First-principles data

first transition state in the aqueous cleavage of the Si-As bond of SiF3-AsH2 (a cluster model of arsenic-doped silicon) by water, 3 further explicit waters, in pure water, associative path; at this point: Si-O forms by ωB97M-V/SMD//B3LYP-D4 → Si-As Wiberg bond order (bond to the leaving group) 0.98, IAO charge on the central Si atom 1.70 e, IAO charge on the leaving As -0.05 e, Wiberg index for the partially formed Si-O bond 0.22